Task: estimate the LDA result for the orthorhombic titanium monosilicide(100) surface [Cmmm] (5.4 Å thick) (remark: doubtful: it includes the strain energy of another functional's geometry).
Answer: surface energy σ 2.0 J/m^2

Q: What does PBEsol give for orthorhombic ordered ZnTe0.5S0.25Se0.25 [Amm2]?
A: The electron effective mass is 0.11 m_e.

Q: What does LDA give for tetragonal intermetallic Fe2CoNi [P4/mmm]?
A: The total magnetic moment per atom is 1.9 Bohr magnetons per atom.

Task: estimate the SevenNet-l3i5 (machine-learned potential) result for rhombohedral intermetallic RhCo4Ni2 [R3m].
Answer: elastic stiffness coefficient c44 74.38 GPa

Q: What does PBE give for a (110) film of tantalum monocarbide (thickness t ≈ 9 Å)?
A: The work function Φ is 4.0 eV.

Task: estimate the PBE result for a neutral Al-on-Sc antisite in Sc2AlN3 [P-3m1] (24-atom cell, from the pure elements).
Answer: defect formation enthalpy ΔH_f 2.0 eV

Q: What does PBE give for the (001) surface of MoP4 [C2/c] (5.5 Å film)?
A: The electronic DOS in a window of about ±0.2 eV centered on the Fermi energy is 0.389 states/eV per atom.

Q: What does MACE-MPA-0 (machine-learned potential) give for D019 WIr3?
A: The ΔE_f is -0.3 eV per atom.

Task: estimate the PBEsol result for the tetragonal Al3As2Bi(100) surface [I-4m2] (10.4 Å thick) (remark: doubtful: the gap is so narrow that the bands may be crossed or inverted).
Answer: computed lowest direct bandgap 0.787 eV

Q: What does LDA give for tetragonal HfThSi2O8 [I-4m2]?
A: The bulk modulus B_0 is 209 GPa.

Q: What does PBE+D3(BJ) give for a sheet of monoclinic ordered Sn0.5Ge0.5Sb2Te4 [Cm] (thickness 1 layer) (remark: doubtful)?
A: The CBM depth below vacuum is 4.7 eV.

Q: What does rev-vdW-DF2 give for La on the Y site (site 1 of 2) in rhombohedral Y2Ni2SiTe [R3m] (on 1 of 8 sublattice sites)?
A: The substitution energy is 0.5 eV.

Task: estimate the PBE result for the (111) surface of K2WCl6 [Fm-3m] (17.3 Å film).
Answer: electronic DOS in a window of about ±0.2 eV centered on the Fermi energy 1.287 states/eV per atom

Task: estimate the PBEsol result for the (001) surface of YInN2 [I41/amd] (4.6 Å film).
Answer: work function Φ 3.8 eV

Task: estimate the PBE result for a neutral vacant O site (next to 1 Nb and 2 V) in orthorhombic vanadium niobium oxide VNbO4 [Pmma] (24-atom supercell, elemental reference states).
Answer: defect formation enthalpy ΔH_f 4.8 eV

Task: estimate the PET-MAD-S 1.6 (machine-learned potential) result for a neutral vacant Al site (site 4 of 4) in tetragonal intermetallic Ti2WAl9 [P4/mmm] (24-atom supercell, elemental reference states).
Answer: defect formation enthalpy ΔH_f 1.3 eV